crystal  case  method  remark  result
clean Ru(0001) surface  reaction Ru(dmbd)(CO)3 → Ru(dmbd)(CO)2* + CO* (Ru(dmbd)(CO)3 = tricarbonyl(2,3-dimethylbutadiene)ruthenium) at a full inhibitor layer of (dimethylamino)trimethylsilane (bound by SiMe3(NMe2) → SiC5H14N* + ½ H2; 1.9 per nm²), surface cell area 1.57 nm²  optB88-vdW//r²SCAN+rVV10  not checked against measurements; the inhibitors move aside, over an unknown barrier  adsorbed-product state energy with respect to the isolated reactants -1.88 eV
surface step HCl* + O* → OH* + Cl* over Al/Co-terminated CoAl(110)  -  rev-vdW-DF2  not checked against measurements  energy of reaction with all species adsorbed separately -1.38 eV
amorphous SiO2 with 4.1 OH/nm²  reaction OH* + Si(OH)(OtBu)3 → C12H27O4Si* + H2O (Si(OH)(OtBu)3 = tris(tert-butoxy)(hydroxy)silane), surface cell area 1.45 nm²  optB88-vdW//r²SCAN+rVV10  not checked against measurements; one patch of a glass that a learned potential made; the slab has a lower form  adsorbed-product state energy with respect to the isolated reactants -1.82 eV; overall energy change of reaction from isolated reactants to isolated products -1.12 eV; energy of the separated products relative to the separated reactants, with surface annealing -1.20 eV; byproduct desorption energy, E_des 0.70 eV
decomposition of adsorbed BH2N(C(CH3)(NCH3))(CH3) to adsorbed N,N'-dimethylacetamidinate and adsorbed BH2 over Rh(111)  Me-amd: N,N'-dimethylacetamidinate  optB88-vdW//rev-vdW-DF2  not checked against measurements  energy of reaction with all species adsorbed separately 0.33 eV
dissociation step *Mo(CO)(NO) → *Mo(NO) + *CO on the (110) facet of Mo  -  rev-vdW-DF2  this method puts whole depositions too far uphill; a ligand is bound by another atom than usual  energy of reaction with all species adsorbed separately 0.64 eV
the reaction CH3NH2* → CH2NH2* + H* on Mo/N-terminated β-Mo2N(001)  -  RPBE//rev-vdW-DF2  not checked against measurements; the program warned about an electronic state  energy of reaction with all species adsorbed separately 0.17 eV
Si0.5Ge0.5(100)-(2×1), with one F on each dimer atom  etch step (*Ge)GeF3 + H(g) → *Ge• + GeHF3(g) (H• breaking the last Ge-Ge back bond; once the site has reacted with 2 F2), 1.22 nm² cell  r²SCAN+rVV10  not checked against measurements; one random arrangement of the alloy  ΔE_r from isolated reactants to desorbed products -1.17 eV
amorphous LaAlO3  reaction La-O + HF → La-F + H-O of one molecule with one La-O bond, at one 2.5 Å bond picked as typical, with the attacked La bonded to 6 O, and the leaving O to 1 Al and 3 La at angles of 94°, 98° and 141° to the bond  PBE0-D3(BJ) on r²SCAN+rVV10 geometries  the same calculation in r2SCAN+rVV10 missed its lab check on reaction energies; a learned potential made the glass; other bonds change too; the search is unsure in glasses with a metal; the molecule falls apart with no barrier  energy of the product minus that of the free molecule plus the empty glass -1.09 eV
amorphous SiBCN containing 8 atomic percent hydrogen (modeled as Si28B24N54C8H10)  reaction B-C + H2O → B-OH + H-C of one molecule with one B-C bond, at one representative 1.55 Å B–C bond, attacked B coordinated by 2 N and 1 C, leaving C by 2 B and 2 Si at 99°, 111° and 118° to that bond  rev-vdW-DF2 on r²SCAN+rVV10 geometries  the same calculation in r2SCAN+rVV10 missed its lab check on reaction energies; the glass is a bond-switching model; this glass's gap and easiest reactions may be those of defects  energy of the product minus that of the free molecule plus the empty glass -0.13 eV
clean TiN(100) surface  reaction Ru(EtCp)(dmpd) → Ru(dmpd)* + EtCp* (Ru(EtCp)(dmpd) = (2,4-dimethylpentadienyl)(ethylcyclopentadienyl)ruthenium) at a full inhibitor layer of trimethoxy(propyl)silane (bound by Si(nPr)(OMe)3 → SiC5H13O2* + CH3O*; 1.7 per nm²), surface cell area 1.78 nm²  r²SCAN+rVV10  not checked against measurements; a product has no bond to the surface, and might desorb; a spectator ligand has slipped on or left its metal  adsorbed-product state energy with respect to the isolated reactants 1.25 eV
Ir(cyclo-C(CHCH3)CHCHCHCH)* → Ir* + cyclo-C(CHCH3)CHCHCHCH* on Ir(211)  -  optB88-vdW//rev-vdW-DF2  this method puts whole depositions too far uphill  energy of reaction with all species adsorbed separately 0.36 eV
(CH3)3CNH2* + O* → CH3C(CH2)(CH3)NH2* + OH* step on the (110) surface of W  -  optB88-vdW//rev-vdW-DF2  not checked against measurements  energy of reaction with all species adsorbed separately 0.72 eV